First-principles data

Ti2TaNbRe2Au2 [Pmma], (001) surface by r2SCAN meta-GGA → r²SCAN adsorption energy E<sub>ads</sub> of molecularly adsorbed H<sub>2</sub>O -0.30 eV
Ga<sub>5</sub>GeBiAs<sub>3</sub> (100) surface [Cm] by r2SCAN meta-GGA → r²SCAN adsorption energy E<sub>ads</sub> of molecularly adsorbed H<sub>2</sub>O -0.69 eV